First-principles data

- orthorhombic Hf2TiNb4N7 in Imm2, orthorhombic, shear strain of +1.12% between the [100] and [001] directions: MS2 density of states within about 0.4 eV of the Fermi level 0.405 states/eV per atom
- tetragonal Hf2NbTiO8 in P-42m, tetragonal, uniaxial [001] strain of +1.6%: DFT-PBE (remark: doubtful) density of states within about 0.4 eV of the Fermi level 0.203 states/eV per atom, spin polarisation near the Fermi level 48.68 %
- trigonal Au7Ag3Sn2Bi3 in P3m1, trigonal, at 1.5 gigapascals: TPSS density of states within about 0.4 eV of the Fermi level 0.350 states/eV per atom
- orthorhombic NbWHf2Ge8 in Pmmm, orthorhombic, at the lattice parameters of NbWMo2Ge8: DFT-PBEsol density of states within about 0.4 eV of the Fermi level 0.387 states/eV per atom
- hexagonal NbCo6Ge4Si2 in P-6m2, hexagonal: DFT-r2SCAN density of states within about 0.4 eV of the Fermi level 0.589 states/eV per atom
- orthorhombic WGeSi in Amm2, orthorhombic, uniaxial [010] strain of -1%: DFT-PBE (remark: doubtful) density of states within about 0.4 eV of the Fermi level 0.206 states/eV per atom
- tetragonal W3ZrGeSi7 in I4mm, tetragonal, at the lattice parameters of W3MoGeSi7: DFT-PBEsol density of states within about 0.4 eV of the Fermi level 0.250 states/eV per atom
- trigonal HfNbAlC in P-3m1, trigonal, ordered P-3m1 structure with 17% unlike-atom pairs: DFT-PBE density of states within about 0.4 eV of the Fermi level 0.356 states/eV per atom
- orthorhombic IrNi5Cu2Al8 in Cmmm, orthorhombic, +2% (001) biaxial strain, out-of-plane dimension fixed: DFT-r2SCAN density of states within about 0.4 eV of the Fermi level 0.359 states/eV per atom, energy relative to the unstrained cell 12.03 meV/atom, mean in-plane stress, positive in tension 7.488 GPa
- Pb3C2Ge in P63mc: r2SCAN+D3(BJ) density of states within about 0.4 eV of the Fermi level 0.256 states/eV per atom
- monoclinic NbW3S2Se6 in Pm, monoclinic: r2SCAN+rVV10 density of states within about 0.4 eV of the Fermi level 0.241 states/eV per atom
- TiVO4 in Pmmm, -1.5% biaxial strain in the (001) plane, other dimensions held: DFT-r2SCAN density of states within about 0.4 eV of the Fermi level 0.303 states/eV per atom, spin polarisation near the Fermi level 99.41 %, largest spin moment on one atom 1.106 μB
- tetragonal V2Al5 in P4/mbm, tetragonal, under uniaxial strain of +1% in the [100] direction, other dimensions fixed: DFT-PBEsol density of states within about 0.4 eV of the Fermi level 0.609 states/eV per atom, energy relative to the unstrained cell 1.156 meV/atom, uniaxial stress, positive in tension 2.321 GPa
- monoclinic TaNb5N6 in C2/m, monoclinic, under biaxial strain of -2% in the (001) plane: optB88-vdW density of states within about 0.4 eV of the Fermi level 0.372 states/eV per atom
- hexagonal Li2MnCr3O8 in P63mc, hexagonal, at the lattice parameters of Li2MnV3O8: DFT-r2SCAN density of states within about 0.4 eV of the Fermi level 0.288 states/eV per atom, spin polarisation near the Fermi level 100 %, largest spin moment on one atom 3.386 μB
- monoclinic W2Ta2SeTe7 in Pm, monoclinic: DFT (LDA) density of states within about 0.4 eV of the Fermi level 0.462 states/eV per atom
- cubic KMnH3 in Pm-3m, cubic, magnetic ordering: ferromagnetic: DFT-PBEsol (remark: doubtful) density of states within about 0.4 eV of the Fermi level 0.410 states/eV per atom, spin polarisation near the Fermi level -65.71 %
- hexagonal ordered Ni2Si0.25Ge0.75 in P-6m2, hexagonal: DFT-PBEsol density of states within about 0.4 eV of the Fermi level 0.566 states/eV per atom
- trigonal Mo3Nb3Al2C4 in P-3m1, trigonal, under uniaxial strain of -1.5% in the [11-20] direction, other dimensions fixed: DFT-PBE density of states within about 0.4 eV of the Fermi level 0.484 states/eV per atom, energy relative to the unstrained cell 3.885 meV/atom, uniaxial stress, positive in tension -6.244 GPa
- tetragonal Hf3NbO8 in P-4m2, tetragonal, under biaxial strain of +0.8% in the (110) plane: DFT-r2SCAN (remark: doubtful: the average over energy may be far from the value at the Fermi level itself, and can even change the other way) density of states within about 0.4 eV of the Fermi level 0.258 states/eV per atom
- NbMoSe3Te in P3m1: DFT (LDA) density of states within about 0.4 eV of the Fermi level 0.442 states/eV per atom, largest spin moment on one atom 0.001 μB
- trigonal In3NAsSb in P3m1, trigonal: PW91 density of states within about 0.4 eV of the Fermi level 0.152 states/eV per atom
- tetragonal YInSnMoS8 in I-4m2, tetragonal, at 4.5 gigapascals: DFT-PBEsol (remark: doubtful) density of states within about 0.4 eV of the Fermi level 0.153 states/eV per atom
- TaW2MoSe8 in P3m1, -3.6% biaxial strain in the (0001) plane, other dimensions held: DFT (LDA) (remark: doubtful) density of states within about 0.4 eV of the Fermi level 0.239 states/eV per atom
- cubic scandium dodecaboride, -2.25% (110) biaxial strain, out-of-plane dimension fixed: DFT-PBE density of states within about 0.4 eV of the Fermi level 0.077 states/eV per atom
- tetragonal Sr3CuFe2O6 in P4/mmm, tetragonal, under biaxial strain of +1.6% in the (001) plane: DFT-PBEsol density of states within about 0.4 eV of the Fermi level 0.408 states/eV per atom, spin polarisation near the Fermi level -60.96 %, largest spin moment on one atom 2.737 μB, mean in-plane stress, positive in tension 3.427 GPa
- hexagonal Sr2Co5Cd5 in P-6m2, hexagonal: DFT-PBE (remark: doubtful) density of states within about 0.4 eV of the Fermi level 0.995 states/eV per atom
- monoclinic HfZrN in Pm, monoclinic: DFT-r2SCAN density of states within about 0.4 eV of the Fermi level 0.412 states/eV per atom
- cubic FeGa4 in Im-3m, cubic: DFT-r2SCAN (remark: doubtful) density of states within about 0.4 eV of the Fermi level 0.696 states/eV per atom
- rhombohedral B7N4P3 in R3m, rhombohedral, under biaxial strain of -1.5% in the (0001) plane: DFT-r2SCAN density of states within about 0.4 eV of the Fermi level 0.050 states/eV per atom
- trigonal GeSi2C2Sn in P3m1, trigonal: optB88-vdW density of states within about 0.4 eV of the Fermi level 0.102 states/eV per atom
- trigonal Ga2ScB3As6 in P3m1, trigonal: LAK (remark: doubtful) density of states within about 0.4 eV of the Fermi level 0.147 states/eV per atom